Calculated properties

An O atom (bonded to 1 In, 1 Ga and 1 Zn; to 2 In, 1 Ga and 1 Zn without the defect; 1.43 Å from the defect) at interstitial H (charge -1; as a hydroxyl; nearest metals Ga at 2.4 Å, Ga at 2.4 Å, In at 2.6 Å, In at 2.6 Å and Ga at 3.0 Å) in amorphous In-Ga-Zn-O (In:Ga:Zn = 1:3:2) was studied in HSE06 on r2SCAN geometries (remark: such values missed their lab check; a learned potential made the glass; it may ionize in a larger cell; metals trap two of the electrons, and in HSE06 such forms are almost never as stable as charge +1), where its C_Q(¹⁷O) equals -2.06 MHz.

an O vacancy near the interface of amorphous Al2O3 on bixbyite In2O3(001) (1.1 Å into the amorphous Al2O3 from interface 2, total charge 0, reaction: the O vacancy + H2 → 2 H on its cations) was studied in HSE06 (remark: one path at one site in one model; an end point may not be fully relaxed; may include a change elsewhere in the stack; not checked against measurements), where its initial-state energy on the reaction path, measured from the bare neutral site and isolated H2 equals 0.74 eV and its EFS relative to neutral site + H2(g) equals -0.56 eV.

Al on Si's site next to interstitial C in 4H-SiC [P63mc] (4H polytype, charge 0, spin 1/2, on the quasi-cubic site of Si, about Cs symmetry, nucleus: Si with 4 C at 1.85 to 1.90 Å, 4.54 Å from the atom with the most spin, mean of 2 alike) was studied in PBEsol on HSE06 geometries, where its Voronoi atomic spin population ρ equals 0.006 electrons.

Within LDA, monoclinic (P21/c) ZrO2 with Sb on 18.8% of the cation sites and compensating vacancies on 4.69% of the O sites (stress-free, one quasi-random Zr26Sb6O61 cell) (remark: not checked against measurements) is found to have an ε∞ (mean) of 5.66.

Within LDA, wurtzite AlN with 8.33% Dy on the cation sublattice (stress-free, one quasi-random Al44Dy4N48 cell, lowest unconstrained path found for polarization reversal in 48 formula units) (remark: not checked against measurements) is found to have a ferroelectric switching energy barrier of 75.0 meV per formula unit.

amorphous indium zinc oxide (In:Zn = 1:5 in atomic ratio) with interstitial chlorine (at a site where it rests at charge -1 as a chloride ion, with Cl bonded to Zn at 2.29 Å, In at 2.73 Å, Fermi level at the conduction band minimum, against ½Cl2) was studied in HISS (remark: a learned potential made the glass; not checked against measurements; one site in one model; includes a lasting rearrangement of the glass), where its energy required to form the defect in charge state -1 equals -1.93 eV.

A C atom (in C12H33HfN4; bonded to 3 H and C; 3.8 Å above the adsorbate-free surface's top heavy atom; one of 3 alike) of reacted Hf(NEtMe)4 (turned into C12H33HfN4 (with H from the slab, on O)) on amorphous Al2O3 with 7.2 OH per nm² (coverage 0.45 per nm²) was studied in HSE06 ΔSCF on r2SCAN+rVV10 geometries (remark: its lab check passed, but had no case like this; one small patch, and a learned potential made the glass; the surface is metastable, as it has a lower form; other products may be lower), where its C 1s core ionization energy (relative to the vacuum level of the surface with no adsorbate, calibrated using one experimental peak) equals 290.14 eV.

Within scalar-relativistic r2SCAN, the yttrium–cesium neutral-atom pair in isolation (lowest electronic state found, relative to the separate atoms) (remark: not checked against measurements) is found to have an interaction energy at a separation of 1.4 Å of 67.53 eV, an interaction energy at a separation of 1.5 Å of 47.78 eV, an interaction energy at a separation of 1.6 Å of 34.05 eV, an interaction energy at a separation of 1.8 Å of 17.41 eV, an interaction energy at a separation of 2 Å of 8.761 eV and an interaction energy at a separation of 2.2 Å of 4.234 eV.

Within r2SCAN with spin–orbit coupling + Boltzmann transport with a constant relaxation time, parkerite (Bi2Ni3S2) (r2SCAN structure, axes c < b < a) (remark: the same calculation in r2SCAN missed its lab check on Hall coefficients for a constant mean free path) is found to have an ordinary ⟨RH⟩ (295 K, B → 0, orientation average) of -0.767 ×10⁻¹⁰ m³/C.

the C54 TiSi2(001) / 7 atomic planes of N-terminated rock-salt TaN(111) / C54 TiSi2(001) junction (listed from the bottom up, matched at 3:7:3 surface cells, strained by up to 0.4%, each crystal's close-packed rows turned from the last one's by 18° then 18°, with a the shortest axis and c the longest) was studied in LAK + Landauer transport (remark: the same calculation in r2SCAN missed its lab check on sharp joins of pure metals; an idealized interface), where its specific resistance equals 3.82 fΩ m², its mean electron reflection probability equals 67.5 % and its conductance per area from the Landauer formula equals 0.1768 ×10¹⁵ S/m².

Within r²SCAN, an additional Ge atom in F-doped silica glass (SiOF) with 7% F (charge +2, mean over cells' lowest sites) (remark: the glass is a bond-switching model) is found to have a net atomic charge of Ge from Bader analysis of 1.47 e and a total magnetic moment of 0 μB.

Within r2SCAN ΔSCF on r2SCAN+rVV10 geometries, an F atom (bonded to Si of the surface) of reacted NF3 (split into CH3F2N (with CH3 from the slab, with no bond to the surface) and F (on Si)) on amorphous SiO2 with a surface Si-CH3 density of 4.1 nm⁻² (coverage 0.69 per nm²) (remark: its lab check passed, but had no case like this; one small patch, and a learned potential made the glass; other products may be lower) is found to have a F 1s core ionization energy (relative to the vacuum level of the surface with no adsorbate, calibrated using one experimental peak) of 691.93 eV.